Simulation summary

- initially bare AlN(10-10), after replacing 1.1 N per nm² by 3 F each, 0.93 nm² cell: r2SCAN+rVV10 (remark: from a provisional projection) arithmetic mean of the F-Al ICOHP over added F atoms bonded to 1 Al -7.70 eV, mean fluorine–aluminum bond order (ICOBI) for added fluorine bound to 1 Al 0.64